DFT results

Compound  System  Theory  Remark  Result
interstitial C atom close to the interface between SiO$_{2}$ and 4H-SiC(1-100)  5.1 Å into the amorphous SiO2 from interface 2, bonded to 1 O + 1 Si at charge +2, bonded to 1 O + 2 Si at charge -2, Fermi level at the VBM of 4H-SiC, against graphite  HSE06  one site in one model; includes a wider rearrangement of the stack; the defect moves or rebonds away from this site; not converged with the cell's size; not checked against measurements  formation energy of the +2 charge state 1.66 eV
an O vacancy near the interface of amorphous SiO2 on β-Ga2O3(010)  3.1 Å into the amorphous SiO2 from interface 1, at a site bonded to 2 Si, Fermi level at the VBM of β-Ga2O3, against O2 molecules  r²SCAN  one site in one model; not checked against measurements  formation energy of the 0 charge state 5.21 eV
amorphous In-Ga oxide (In:Ga = 1:2)  O atom (neighbours Ga at 1.82 Å (which has 4 O), Ga at 1.96 Å (3 O), In at 2.10 Å (5 O); 2.35 Å from the defect) at an O vacancy (charge 0; the missing O was bonded to 1 In and 2 Ga; nearest metals Ga at 1.5 Å, In at 1.9 Å, Ga at 2.4 Å, In at 3.2 Å and Ga at 3.6 Å)  r²SCAN  not checked against measurements; a learned potential made the glass; with the core hole its sign may differ  O 1s BE shift (initial state only) vs. mean O BE of the defect-free film 0.56 eV; initial-state O 1s core-level shift (CLS) from the same atom's binding energy in the pristine structure 0.45 eV
amorphous In-Zn mixed oxide with a molar In-to-Zn ratio of 2:1  O atom (bonded to 2 In and 2 Zn; 3.12 Å from the defect) at an O vacancy holding one H (charge -1; as H on metal; the missing O was bonded to 3 In; nearest metals In at 1.8 Å, In at 2.0 Å, In at 3.0 Å, In at 3.5 Å and Zn at 3.5 Å)  HSE06 on r²SCAN geometries  such values missed their lab check; a learned potential made the glass; it may ionize in a larger cell; metals trap two of the electrons, and in HSE06 such forms are almost never as stable as charge +1; includes a lasting rearrangement of the glass  C_Q(¹⁷O) 2.31 MHz